PET-MAD-S 1.6 (machine-learned potential) run on Zn3Zr2Sc(101) surface [P4/mmm], 12.4 Å film finished: surface energy = 1.9 J/m²
vdW-DF3-opt2 run on Co4MgGe6(001) surface [I-42m], 12.9 Å film finished: calculated band gap = 0.0 eV
PET-OMat-S (machine-learned potential) run on stishovite (silicon dioxide) [P42/mnm], Re at the Si position, 1 in 16 finished: substitution energy = 6.0 eV
optB86b-vdW run on GaCuLa [P-62m] finished: calculated band gap = 0.0 eV
PBEsol run on Fe2UB6 [Immm], Ni at the Fe position, 25% Ni finished: lattice constant a = 3.088 Å, lattice constant b = 6.053 Å, lattice constant c = 8.184 Å, mean distance from the doped site to its 10 nearest neighbours = 2.150 Å, change in volume per atom = 0.527 %
r2SCAN run on Al3Sc4YN8 [R3m], As at the N position (site 7 of 8), 3.12% As finished: lattice constant a = 3.159 Å, lattice constant c = 61.27 Å, mean distance from the doped site to its 6 nearest neighbours = 2.434 Å, change in volume per atom = 4.087 %
PBEsol run on AlZr3N(110) surface [Cmcm], 9.6 Å film finished: work function = 3.3 eV
r2SCAN run on MoSnSe3Te [Pm] finished: density of states within about 0.2 eV of the Fermi level = 0.509 states/eV per atom